Ba5InAl5 (P-6m2), Sn substituting for Al (4-fold site), 1 in 15 | HSE03 | near-Fermi-level density of states (DOS, window half-width ≈ 0.4 eV): 0.562 states/eV per atom
AgCu2MnSe4 (I-42m) | DFT (LDA) | near-Fermi-level density of states (DOS, window half-width ≈ 0.4 eV): 0.527 states/eV per atom | spin polarisation in the vicinity of the Fermi level: 46.76 % | largest local spin magnetic moment μ_spin: 3.030 μB
V2MgO4 (I4_1/amd), Al substitutional on Mg, 1 in 4 | DFT-r2SCAN (remark: not the ground state) | near-Fermi-level density of states (DOS, window half-width ≈ 0.4 eV): 0.388 states/eV per atom | spin polarisation in the vicinity of the Fermi level: 99.88 % | net spin magnetic moment per cell: 17 μB | largest local spin magnetic moment μ_spin: 1.736 μB
Y4AsP2 (P2_1/m), neutral P-on-As antisite, 28-atom cell | DFT-PBEsol | near-Fermi-level density of states (DOS, window half-width ≈ 0.4 eV): 0.586 states/eV per atom
WNb3O6 (P1), neutral H interstitial, 30-atom cell | DFT-r2SCAN (remark: doubtful: the cells may differ in a second way, such as a distortion that only some of them made, so their differences needn't come from the stated change) | near-Fermi-level density of states (DOS, window half-width ≈ 0.4 eV): 0.330 states/eV per atom
NbHf4CN4 (Cm) | optB88-vdW | near-Fermi-level density of states (DOS, window half-width ≈ 0.4 eV): 0.324 states/eV per atom
Zr5Te4 (I4/m), Ta substitutional on Zr (12-fold site), 10% Ta | DFT-PBEsol | near-Fermi-level density of states (DOS, window half-width ≈ 0.4 eV): 0.542 states/eV per atom
Nb4TaSi3 (C2/c) | SOGGA | near-Fermi-level density of states (DOS, window half-width ≈ 0.4 eV): 0.558 states/eV per atom
MoWNb2Se8 (P3m1), neutral Nb vacancy defect (site 2 of 2), 36-atom cell | vdW-DF-cx | near-Fermi-level density of states (DOS, window half-width ≈ 0.4 eV): 0.392 states/eV per atom
Sc3Rh4Zn (R-3m), Hf substituting for Sc (14-fold site), 1 in 12 | r2SCAN+D3(BJ)-ATM | near-Fermi-level density of states (DOS, window half-width ≈ 0.4 eV): 0.281 states/eV per atom
AlGa4AsSb4 (Cm) | WC | near-Fermi-level density of states (DOS, window half-width ≈ 0.4 eV): 0.051 states/eV per atom
rock-salt InAs (Fm-3m), N substitutional on As, 1 in 16 | mBEEF | near-Fermi-level density of states (DOS, window half-width ≈ 0.4 eV): 0.419 states/eV per atom
B1 CdSe, Y substitutional on Cd, 1 in 16 | DFT (LDA) | near-Fermi-level density of states (DOS, window half-width ≈ 0.4 eV): 0.065 states/eV per atom
Sr5Ge3 (I4/mcm), As substitutional on Ge (9-fold site), 1 in 12 | DFT-r2SCAN | near-Fermi-level density of states (DOS, window half-width ≈ 0.4 eV): 0.323 states/eV per atom
Cu3Ca2SrO6 (C2/m) | HSE12s+SOC | near-Fermi-level density of states (DOS, window half-width ≈ 0.4 eV): 0.147 states/eV per atom | enthalpy of mixing ΔH_mix from the P4/mmm end members SrCuO2 and CaCuO2: 9.034 meV/atom
Sn2MoNbS8 (Pmm2), neutral Mo-on-Sn antisite (site 1 of 2), 24-atom cell | MS0 | near-Fermi-level density of states (DOS, window half-width ≈ 0.4 eV): 0.416 states/eV per atom
Zn4Rh5Co3B4 (P1) | DFT-r2SCAN | near-Fermi-level density of states (DOS, window half-width ≈ 0.4 eV): 0.510 states/eV per atom | enthalpy of mixing ΔH_mix from the Cmcm end members Rh2ZnB and Co2ZnB: 33.65 meV/atom
Ta4C2SiGe (P-6m2) | DFT-PBEsol | near-Fermi-level density of states (DOS, window half-width ≈ 0.4 eV): 0.347 states/eV per atom
Cu4Pt3 (R3) | DFT-PBEsol | near-Fermi-level density of states (DOS, window half-width ≈ 0.4 eV): 0.705 states/eV per atom | shear modulus (VRH average): 59.79 GPa | Hill-averaged Young's modulus: 164.1 GPa | elastic stiffness constant C11: 316.4 GPa | elastic stiffness constant C12: 176.4 GPa | elastic stiffness constant C13: 153.6 GPa
HfZr4C2N3 (I4mm), Ti substituting for Zr (site 3 of 4), 1 in 20 | DFT-PBEsol | near-Fermi-level density of states (DOS, window half-width ≈ 0.4 eV): 0.267 states/eV per atom
YV6Sn6 (P6/mmm) | DFT (LDA) | near-Fermi-level density of states (DOS, window half-width ≈ 0.4 eV): 0.610 states/eV per atom
1T-ZrTe2 (P-3m1), Ti substituting for Zr, 1 in 9 | HSE06+D3(BJ) | near-Fermi-level density of states (DOS, window half-width ≈ 0.4 eV): 0.189 states/eV per atom
Al2Fe8Si (C2/m) | N12 | near-Fermi-level density of states (DOS, window half-width ≈ 0.4 eV): 1.075 states/eV per atom | spin polarisation in the vicinity of the Fermi level: 25.20 % | largest local spin magnetic moment μ_spin: 1.949 μB
ErPd2Si2 (I4/mmm), Ca substituting for Er, 1 in 5 | DFT-r2SCAN | near-Fermi-level density of states (DOS, window half-width ≈ 0.4 eV): 0.870 states/eV per atom | spin polarisation in the vicinity of the Fermi level: -46.41 % | net spin magnetic moment per cell: 11.58 μB | largest local spin magnetic moment μ_spin: 2.843 μB
Cu5Rh (Cmmm) | DFT-r2SCAN | near-Fermi-level density of states (DOS, window half-width ≈ 0.4 eV): 0.512 states/eV per atom
HfNi6Sn (P4/mmm), Ga substituting for Sn, 1 in 4 | AM05 (remark: doubtful: the average over energy may be far from the value at the Fermi level itself, and can even change the other way) | near-Fermi-level density of states (DOS, window half-width ≈ 0.4 eV): 0.650 states/eV per atom
Zn2CoHf6 (P-62m) | DFT-PBEsol | near-Fermi-level density of states (DOS, window half-width ≈ 0.4 eV): 1.092 states/eV per atom | shear modulus (VRH average): 45.74 GPa | Hill-averaged Young's modulus: 122.0 GPa | elastic stiffness constant C11: 191.8 GPa | elastic stiffness constant C12: 97.63 GPa | elastic stiffness constant C13: 85.17 GPa
B2 RuTi (Pm-3m), Cd substitutional on Ti, 1 in 16 | DFT-HSE06 | near-Fermi-level density of states (DOS, window half-width ≈ 0.4 eV): 0.183 states/eV per atom
Mo3NbSe4Te4 (P3m1) | optPBE-vdW | near-Fermi-level density of states (DOS, window half-width ≈ 0.4 eV): 0.361 states/eV per atom
Nb2Zr3Hf3N8 (C2/m), neutral Nb vacancy defect, 48-atom cell | DFT-r2SCAN | near-Fermi-level density of states (DOS, window half-width ≈ 0.4 eV): 0.272 states/eV per atom
La2Pd4GaAl3 (C222), K substituting for La, 1 in 6 | DFT-r2SCAN (remark: doubtful: the cells may differ in a second way, such as a distortion that only some of them made, so their differences needn't come from the stated change) | near-Fermi-level density of states (DOS, window half-width ≈ 0.4 eV): 0.594 states/eV per atom
TaNb2ReS8 (Imm2), P substituting for S (site 3 of 4), 1 in 16 | HSE06+D3(BJ) (remark: doubtful: this method may have relaxed the cell to another structure than the given one) | near-Fermi-level density of states (DOS, window half-width ≈ 0.4 eV): 0.269 states/eV per atom